Computed values

ordered Hf0.5Zr0.5O2 [Pc], fluorine–hydrogen defect pair (F_O–H_i), an ordered alloy, in its lowest form at each charge by HSE06 hybrid DFT (remark: not checked against measurements) -> CTL (0/-2) referenced to the valence band edge, cell volume changed hydrostatically by -1.5% 5.128 eV, CTL (0/-2) referenced to the valence band edge, cell volume changed hydrostatically by +1.5% 5.049 eV, (0/-2) charge transition level above the VBM at +2% biaxial strain in the (001) plane 5.066 eV, defect level E(0/-2) − E_v, uniaxially stressed along [100] to -1% strain 5.064 eV, defect level E(0/-2) − E_v, uniaxially stressed along [100] to +1% strain 5.103 eV
gas-phase reaction MoHF5 → MoF5 + H by a collision-limit estimate on ωB97M(2)//PBE0-D3(BJ) (remark: not checked against measurements) -> common logarithm of an upper bound on the high-pressure-limit rate constant in s⁻¹ at 200 °C 4.2, common logarithm of an upper bound on the high-pressure-limit rate constant in s⁻¹ at 300 °C 6.4, common logarithm of an upper bound on the high-pressure-limit rate constant in s⁻¹ at 400 °C 8.0
a-GaZnO (Ga:Zn = 1:1), O atom (bonded to 1 Ga and 2 Zn; 3.70 Å from the defect) at an O vacancy holding one H (charge -1; as H on metal; the missing O was bonded to 2 Ga and 2 Zn; nearest metals Ga at 1.5 Å, Ga at 1.6 Å, Zn at 1.9 Å, Zn at 2.4 Å and Zn at 2.9 Å) by r2SCAN meta-GGA (remark: not checked against measurements; a learned potential made the glass; metals trap two of the electrons, and in HSE06 such forms are almost never as stable as charge +1; without the cell's charged background, about 0.2 eV higher per unit of positive charge; with the core hole its sign may differ) -> initial-state ΔBE(O 1s) vs. the O mean in the defect-free film 0.23 eV, initial-state contribution to the O 1s binding energy shift, referenced to the same atom with no defect present 0.05 eV
amorphous InGaZnO4 (a-InGaZnO4), Zn atom (neighbours O at 1.91, 1.93 and 1.95 Å; nearest metal In at 2.92 Å; 2.03 Å from the defect) at an O vacancy (charge +1; the missing O was bonded to 1 In and 3 Zn; nearest metals Zn at 2.0 Å, In at 2.1 Å, Zn at 2.2 Å, Zn at 2.5 Å and Zn at 3.4 Å) by HSE06 on r²SCAN geometries (remark: a learned potential made the glass; it may ionize in a larger cell; this form is never the stable one in HSE06) -> spin-up minus spin-down s-electron count in the atomic PAW sphere 0.011 electrons, on-site p spin magnetisation within the PAW radius 0.010 electrons, spin-up minus spin-down d occupation in the atom's PAW sphere 0.005 electrons